r2SCAN predicts that Nb4Ir in I4/m has a computed E_gap of 0.00 eV.